HfZrSTeSe2 in Pm / HSE06+D3(BJ) (remark: doubtful: it includes the strain energy of another functional's geometry) / energy of formation: -1.5 eV/atom